rev-vdW-DF2 predicts that CoO(tmeda) adsorbed on Co(0001) (tmeda: tetramethylethylenediamine) has a shortest Co-Co bond length at the adsorbate/surface interface of 2.28 Å, a minimum bond length from adsorbed-species oxygen to surface cobalt of 1.93 Å, a d_max(Co-N) within the adsorbate of 2.18 Å, an intra-adsorbate C–N bond length of 1.48 Å, a carbon–carbon bond length in the adsorbate of 1.51 Å and an intra-adsorbate Co–O bond length of 2.00 Å.